DFT results

[DFT (PBEsol)] trigonal PtTl2F6 [P-3m1]: energy of formation = -1.64 eV per atom
[r²SCAN+rVV10] monoclinic Ti2TaMoSe8 [Cm]: energy of formation = -0.96 eV per atom
[r2SCAN meta-GGA] Cs2LuScTe4 [R-3m]: energy of formation = -1.53 eV per atom
[DFT (PBEsol)] Ag2HgSnS2Te2 [C2]: energy of formation = -0.16 eV per atom
[SevenNet-0 (machine-learned potential)] PdAg2CuIn2 [P3m1]: energy of formation = -0.12 eV per atom
[r2SCAN meta-GGA] tetragonal Rb2Sc2Sb2S [I4/mmm]: energy of formation = -1.24 eV per atom
[GAM] tetragonal NbRu4Ge3 [I4/mmm]: energy of formation = -0.52 eV per atom
[r²SCAN+D3(BJ)] orthorhombic ordered Mg0.5Zn0.5GeO2 [Pmm2]: energy of formation = -1.47 eV per atom